Computed values

Within LC-ωPBE-D3(BJ)/SMD//B3LYP-D4 with no outer waters, the aqueous conversion of [InI2(H2O)4]⁺ (distorted octahedral, singlet) to [InI2(H2O)5]⁺ (pentagonal bipyramidal, singlet) (balanced by liquid water) (remark: not checked against measurements) is found to have a standard Gibbs free energy change at 25 °C of 30.4 kJ mol⁻¹. Within LC-ωPBE-D3(BJ)/SMD//B3LYP-D4 with no outer waters, the aqueous conversion of [CoBr2(H2O)4] (octahedral, quartet) to [CoBr2(H2O)2] (tetrahedral, quartet) (balanced by liquid water) (remark: not checked against measurements) is found to have a standard Gibbs free energy change at 25 °C of -11.7 kJ mol⁻¹. the aqueous conversion of [Mg(C2H3O2)(OH)(H2O)4] (octahedral, singlet, ligand bound by 1 carboxyl O) to [Mg(C2H3O2)(OH)(H2O)3] (octahedral, singlet, ligand bound by 2 carboxyl O) (balanced by liquid water; ligand, in any protonation state: acetate) was studied in LC-ωPBE-D3(BJ)/SMD//B3LYP-D4 with no outer waters (remark: not checked against measurements), where its standard Gibbs free energy change at 25 °C equals -6.0 kJ mol⁻¹. the aqueous conversion of [Pd(C3H2O4)2]²⁻ (square planar, singlet, ligand bound by 4 carboxyl O) to [Pd(C3H2O4)2(H2O)]²⁻ (square planar, singlet, ligand bound by 3 carboxyl O) (balanced by liquid water; ligand, in any protonation state: malonate) was studied in LC-ωPBE-D3(BJ)/SMD//B3LYP-D4 with no outer waters (remark: not checked against measurements), where its standard Gibbs free energy change at 25 °C equals 34.6 kJ mol⁻¹. Within LC-ωPBE-D3(BJ)/SMD//B3LYP-D4 with no outer waters, the aqueous conversion of [Cu(C4H4O5)(H2O)3]⁻ (roughly seesaw, singlet, ligand bound by 1 carboxyl O, protonated at alcohol O) to [Cu(C4H4O5)(H2O)]⁻ (T-shaped, singlet, ligand bound by 1 alcohol OH and 1 carboxyl O, protonated at coordinated alcohol O) (balanced by liquid water; ligand, in any protonation state: L-malate) (remark: not checked against measurements) is found to have a standard Gibbs free energy change at 25 °C of -19.6 kJ mol⁻¹. Within PBE0-D3(BJ)/SMD//B3LYP-D4 with no outer waters, the aqueous conversion of [Cu(CN)2(H2O)]⁻ (T-shaped, singlet, ligand bound by 2 C) to [Cu(CN)2(H2O)2]⁻ (seesaw, singlet, ligand bound by 2 C) (balanced by liquid water; ligand, in any protonation state: cyanide) (remark: not checked against measurements) is found to have a standard Gibbs free energy change at 25 °C of 13.6 kJ mol⁻¹. Within LC-ωPBE-D3(BJ)/SMD//B3LYP-D4 with no outer waters, the aqueous conversion of [Cu(C5H10NO2S)(H2O)2] (distorted tetrahedral, singlet, ligand bound by 1 amine N and 1 thioether S) to [Cu(C5H10NO2S)(H2O)] (tetrahedral, singlet, ligand bound by 1 amine N, 1 carboxyl O and 1 thioether S) (balanced by liquid water; ligand, in any protonation state: L-methioninate) (remark: not checked against measurements) is found to have a standard Gibbs free energy change at 25 °C of -11.1 kJ mol⁻¹. Within PBE0-D3(BJ)/SMD//B3LYP-D4 with no outer waters, the aqueous conversion of [RuO2(C4H4O6)(H2O)] (trigonal bipyramidal, triplet, ligand bound by 1 alcohol O and 1 carboxyl O, protonated at alcohol O and carboxyl O) to [RuO(C4H4O6)(OH)2] (square pyramidal, singlet, ligand bound by 2 alcohol O, protonated at carboxyl O ×2) (balanced by liquid water; ligand, in any protonation state: L-tartrate) (remark: not checked against measurements) is found to have a standard Gibbs free energy change at 25 °C of -13.2 kJ mol⁻¹. Within PBE0-D3(BJ)/SMD//B3LYP-D4 with no outer waters, the aqueous conversion of [CuF(H2O)5]²⁺ (octahedral, triplet) to [CuF(H2O)5]²⁺ (octahedral, singlet) (remark: not checked against measurements) is found to have a standard Gibbs free energy change at 25 °C of 73.8 kJ mol⁻¹. the aqueous conversion of [Bi(H2PO4)2(H2O)4]⁺ (distorted pentagonal pyramidal, singlet, ligand bound by 2 phosphoryl O, protonated at phosphoryl O ×4) to [Bi(H2PO4)2(H2O)5]⁺ (pentagonal bipyramidal, singlet, ligand bound by 2 phosphoryl O, protonated at phosphoryl O ×4) (balanced by liquid water; ligand, in any protonation state: phosphate) was studied in r2SCAN-D4/SMD//B3LYP-D4 with no outer waters (remark: not checked against measurements), where its standard Gibbs free energy change at 25 °C equals 10.7 kJ mol⁻¹. Within r2SCAN-D4/SMD//B3LYP-D4 with no outer waters, the aqueous conversion of [Ru(SO4)2(OH)(H2O)3]²⁻ (octahedral, doublet, ligand bound by 2 sulfuryl O) to [Ru(SO4)2(OH)(H2O)2]²⁻ (octahedral, doublet, ligand bound by 3 sulfuryl O) (balanced by liquid water; ligand, in any protonation state: sulfate) (remark: not checked against measurements) is found to have a standard Gibbs free energy change at 25 °C of 11.3 kJ mol⁻¹. the aqueous conversion of [Sn(C3H2O4)2]²⁻ (seesaw, singlet, ligand bound by 4 carboxyl O) to [Sn(C3H2O4)2(H2O)]²⁻ (seesaw, singlet, ligand bound by 3 carboxyl O) (balanced by liquid water; ligand, in any protonation state: malonate) was studied in ωB97M-V/SMD//B3LYP-D4 with no outer waters (remark: not checked against measurements), where its standard Gibbs free energy change at 25 °C equals 23.8 kJ mol⁻¹. the aqueous conversion of [Ru(C6H4O2)2(OH)(H2O)]²⁻ (octahedral, doublet, ligand bound by 4 phenolic O) to [Ru(C6H4O2)2(OH)]²⁻ (square pyramidal, quartet, ligand bound by 4 phenolic O) (balanced by liquid water; ligand, in any protonation state: catecholate) was studied in LC-ωPBE-D3(BJ)/SMD//B3LYP-D4 with no outer waters (remark: not checked against measurements), where its standard Gibbs free energy change at 25 °C equals 49.2 kJ mol⁻¹. Within LC-ωPBE-D3(BJ)/SMD//B3LYP-D4 with no outer waters, the aqueous conversion of [Sn(C6H4O2)2]²⁻ (distorted seesaw, singlet, ligand bound by 4 phenolic O) to [Sn(C6H4O2)2(H2O)]²⁻ (seesaw, singlet, ligand bound by 3 phenolic O) (balanced by liquid water; ligand, in any protonation state: catecholate) (remark: not checked against measurements) is found to have a standard Gibbs free energy change at 25 °C of 27.2 kJ mol⁻¹. the aqueous conversion of [La(C6H5O2)(H2O)8]²⁺ (tricapped trigonal prismatic, singlet, ligand bound by 1 phenolic O, protonated at phenolic O) to [La(C6H5O2)(H2O)7]²⁺ (square antiprismatic, singlet, ligand bound by 1 phenolic O, protonated at phenolic O) (balanced by liquid water; ligand, in any protonation state: catecholate) was studied in PBE0-D3(BJ)/SMD//B3LYP-D4 with no outer waters (remark: not checked against measurements), where its standard Gibbs free energy change at 25 °C equals -8.0 kJ mol⁻¹. the aqueous conversion of [WO3(C2H3NO2)]²⁻ (distorted trigonal bipyramidal, singlet, ligand bound by 1 O on N and 1 carbonyl O) to [WO3(C2H3NO2)(H2O)]²⁻ (octahedral, singlet, ligand bound by 1 O on N and 1 carbonyl O) (balanced by liquid water; ligand, in any protonation state: acetohydroxamate) was studied in ωB97M-V/SMD//B3LYP-D4 with no outer waters (remark: not checked against measurements), where its standard Gibbs free energy change at 25 °C equals 14.7 kJ mol⁻¹.